Calculations on layered perovskite distrontium ruthenate (I4/mmm) (face: (0 0 1)) with PBEsol yield an average surface energy γ_avg of the Wulff particle of 0.98 J m-2, an area fraction of the dominant facet family in the Wulff shape of 53 %, a Wulff shape flatness of 1.32, a particle elongation (Gibbs–Wulff construction) of 1, a sphericity of the equilibrium crystal shape of 0.88 and a formation energy of a 5 nm nanoparticle of -2.083 eV per atom.
With PBEsol, we obtain for Mn₂TiB₄ (Immm) an average surface energy γ_avg of the Wulff particle of 3.166 J m-2, a Wulff shape flatness of 1.01, a particle elongation (Gibbs–Wulff construction) of 1.04, a sphericity of the equilibrium crystal shape of 0.92 and a formation energy of a 5 nm nanoparticle of -0.520 eV per atom.
With r2SCAN, we obtain for NaHf4N5 (I4/m) an average surface energy γ_avg of the Wulff particle of 1.39 J m-2, a Wulff shape flatness of 1.09, a particle elongation (Gibbs–Wulff construction) of 1, a sphericity of the equilibrium crystal shape of 0.81 and a formation energy of a 5 nm nanoparticle of -1.595 eV per atom.
Calculations on Ta3AlB8 (P6/mmm) (face: (1 0 4)) with r2SCAN yield an average surface energy γ_avg of the Wulff particle of 1.67 J m-2, a Wulff shape flatness of 1.83, a particle elongation (Gibbs–Wulff construction) of 1, a sphericity of the equilibrium crystal shape of 0.87 and a formation energy of a 5 nm nanoparticle of -0.395 eV per atom.
Calculations on G-phase Ni₁₆Sc₆Si₇ with r2SCAN yield an average surface energy γ_avg of the Wulff particle of 2.057 J m-2, a Wulff shape flatness of 1, a particle elongation (Gibbs–Wulff construction) of 1, a sphericity of the equilibrium crystal shape of 0.96 and a formation energy of a 5 nm nanoparticle of -0.565 eV per atom.
Calculations on BiIn₂As (I4̄2d) (face: (0 0 1)) with r2SCAN yield an average surface energy γ_avg of the Wulff particle of 0.42 J m-2, an area fraction of the dominant facet family in the Wulff shape of 63 %, a Wulff shape flatness of 1, a particle elongation (Gibbs–Wulff construction) of 1, a sphericity of the equilibrium crystal shape of 0.91 and a formation energy of a 5 nm nanoparticle of -0.101 eV per atom.
Calculations on SnCaGeO₅ (P1̄) with r2SCAN yield an average surface energy γ_avg of the Wulff particle of 1.20 J m-2, an area fraction of the dominant facet family in the Wulff shape of 33 %, a Wulff shape flatness of 1.5, a particle elongation (Gibbs–Wulff construction) of 1.063, a sphericity of the equilibrium crystal shape of 0.88 and a formation energy of a 5 nm nanoparticle of -2.172 eV per atom.
Calculations on TaYC₂ (Pnma) with r2SCAN yield an average surface energy γ_avg of the Wulff particle of 2.019 J m-2, an area fraction of the dominant facet family in the Wulff shape of 29 %, a Wulff shape flatness of 1.02, a particle elongation (Gibbs–Wulff construction) of 1.29, a sphericity of the equilibrium crystal shape of 0.94 and a formation energy of a 5 nm nanoparticle of -0.376 eV per atom.
Calculations on Ga₂Ni₃Sc (C2/m) with r2SCAN yield an average surface energy γ_avg of the Wulff particle of 1.612 J m-2, an area fraction of the dominant facet family in the Wulff shape of 27 %, a Wulff shape flatness of 1.18, a particle elongation (Gibbs–Wulff construction) of 1.03, a sphericity of the equilibrium crystal shape of 0.93 and a formation energy of a 5 nm nanoparticle of -0.357 eV per atom.
With r²SCAN+rVV10, we obtain for Zn5Te4S (I-4) an average surface energy γ_avg of the Wulff particle of 0.46 J m-2, an area fraction of the dominant facet family in the Wulff shape of 66 %, a Wulff shape flatness of 1, a particle elongation (Gibbs–Wulff construction) of 1, a sphericity of the equilibrium crystal shape of 0.90 and a formation energy of a 5 nm nanoparticle of -0.499 eV per atom.
Calculations on rubidium uranate (I4/mmm) with r2SCAN yield an average surface energy γ_avg of the Wulff particle of 0.33 J m-2, an area fraction of the dominant facet family in the Wulff shape of 65 %, a Wulff shape flatness of 3.34, a particle elongation (Gibbs–Wulff construction) of 1, a sphericity of the equilibrium crystal shape of 0.70 and a formation energy of a 5 nm nanoparticle of -2.776 eV per atom.
Calculations on Ta₂ZrC₂ (R3̄m) with r2SCAN yield an average surface energy γ_avg of the Wulff particle of 2.298 J m-2, an area fraction of the dominant facet family in the Wulff shape of 90 %, a Wulff shape flatness of 1, a particle elongation (Gibbs–Wulff construction) of 1.07, a sphericity of the equilibrium crystal shape of 0.83 and a formation energy of a 5 nm nanoparticle of -0.551 eV per atom.
With r²SCAN+rVV10, we obtain for GaBaN (Cmcm) an average surface energy γ_avg of the Wulff particle of 0.65 J m-2, an area fraction of the dominant facet family in the Wulff shape of 54 %, a Wulff shape flatness of 1.094, a particle elongation (Gibbs–Wulff construction) of 1.24, a sphericity of the equilibrium crystal shape of 0.89 and a formation energy of a 5 nm nanoparticle of -0.563 eV per atom.
Calculations on Hg₅Te₄S (I4̄) (face: (1 3 6)) with r²SCAN+rVV10 yield an average surface energy γ_avg of the Wulff particle of 0.27 J m-2, an area fraction of the dominant facet family in the Wulff shape of 59 %, a Wulff shape flatness of 1, a particle elongation (Gibbs–Wulff construction) of 1.091, a sphericity of the equilibrium crystal shape of 0.92 and a formation energy of a 5 nm nanoparticle of -0.088 eV per atom.
Calculations on V₅Ge (P3̄c1) with r2SCAN yield an average surface energy γ_avg of the Wulff particle of 2.54 J m-2, an area fraction of the dominant facet family in the Wulff shape of 38 %, a Wulff shape flatness of 1, a particle elongation (Gibbs–Wulff construction) of 1.1, a sphericity of the equilibrium crystal shape of 0.96 and a formation energy of a 5 nm nanoparticle of -0.015 eV per atom.
With rev-vdW-DF2, we obtain for LiHf3S6 (P-31m) (remark: with most of the surface rearranged) an average surface energy γ_avg of the Wulff particle of 0.53 J m-2, an area fraction of the dominant facet family in the Wulff shape of 39 %, a Wulff shape flatness of 2.32, a particle elongation (Gibbs–Wulff construction) of 1, a sphericity of the equilibrium crystal shape of 0.82 and a formation energy of a 5 nm nanoparticle of -1.545 eV per atom.